DFT results

| Crystal | Symmetry | Case | Theory | Mean density of states in a window of roughly ±0.4 eV centred on E_F [states/eV per atom] |
|---|---|---|---|---|
| V4AuC3 | P6_3/mmc | Ga replacing Au (Ga_Au), Ga doping level: 16.7% | HISS | 0.401 |